LAK on r²SCAN geometries predicts that an O atom (bonded to 3 In and 1 Zn; 3.13 Å from the defect) at an O vacancy with one H 2.7 Å away (charge -1; as H on metal; the missing O was bonded to 2 In and 1 Ga; the metals nearest to the vacant site are In at 1.5 Å, Ga at 1.7 Å, In at 2.9 Å, Zn at 3.2 Å and In at 3.3 Å) in non-crystalline In–Ga–Zn oxide with [In]:[Ga]:[Zn] = 3:1:1 (remark: such values missed their lab check; a learned potential made the glass; metals trap two of the electrons, and in HSE06 such forms are almost never as stable as charge +1; includes a lasting rearrangement of the glass) has a quadrupole coupling C_Q of ¹⁷O of 2.19 MHz.
LAK on r²SCAN geometries predicts that an O atom (bonded to 2 In and 2 Zn; 2.90 Å from the defect) at an O vacancy holding one H (charge +1; as H on metal; the missing O was bonded to 4 Zn; nearest metals Zn at 1.9 Å, Zn at 1.9 Å, Zn at 2.1 Å, Zn at 2.6 Å and Zn at 3.2 Å) in amorphous In-Zn mixed oxide with a molar In-to-Zn ratio of 1:5 (remark: such values missed their lab check; a learned potential made the glass) has a quadrupole coupling C_Q of ¹⁷O of -2.20 MHz.
PBEsol on HSE06 geometries predicts that Al on Zr's site next to Sc on Hf's site in HfZrO4 (Pc) (polar orthorhombic phase, Hf and Zr in alternate (001) planes, charge -1, spin 1/2, about C1 symmetry, nucleus: Zr with 7 O at 2.01 to 2.41 Å, 2.41 Å from the atom with the most spin) (remark: this charge is never the stable one; the isotropic part is numerically unsure by about 3 MHz; the isotropic part lacks core polarization) has an isotropic ⁹¹Zr hyperfine coupling a of 6.60 MHz.
PW6B95-D3(BJ)//ωB97X-D3(BJ) predicts that the addition reaction MoO₂Cl₂ + H₂S → MoO(OH)(SH)Cl₂ in the gas phase (remark: not checked against measurements) has a reaction enthalpy at 298 K of 15.8 kJ/mol.